the gas-phase dissociative electron attachment e⁻ + SiCl3(NHMe) → SiCl3 + NHMe⁻ by ωB97M-V//ωB97X-D3(BJ) (remark: not checked against measurements) => thermochemical threshold energy at 0 K 4.11 eV
HfCl4 adsorbed on α-quartz SiO2(10-10) with 7.6 vicinal silanols per nm², associative (non-dissociative) adsorption at 0.76 nm⁻² by rev-vdW-DF2//r²SCAN+rVV10 (remark: the same calculation in r2SCAN+rVV10 missed its lab check) => adsorption energy (negative if bound) -0.79 eV
interstitial B atom beneath the Ru(0001) surface, most stable subsurface site within 2.15 Å of the surface, 1.7 B per nm² by rev-vdW-DF2 => vibrational frequency of B in the fixed host (lowest of three modes) 382 cm⁻¹, vibrational frequency of B in the fixed host (middle of three modes) 466 cm⁻¹, vibrational frequency of B in the fixed host (highest of three modes) 696 cm⁻¹
TiN(100) (clean surface), reaction iPrOH → C3H7O* + H* (by C-H scission, on the surface's metal atoms; iPrOH = isopropanol), 1.16 nm² surface unit cell by RPBE//r²SCAN+rVV10 (remark: r2SCAN+rVV10 missed its lab check on barriers; its electronic state is in doubt) => activation barrier (from the adsorbed state) 2.19 eV